First-principles data

IrAsS4 (C2/m) | r2SCAN+rVV10 | phonon cutoff frequency 389 cm^-1 | average phonon wavenumber 252 cm^-1 | Debye temperature from the mean phonon frequency 483 K | widest gap in the phonon density of states 0 cm^-1 | ZPE 46.8 meV per atom | mass-specific isochoric heat capacity at 298 K 0.331 J/(g K)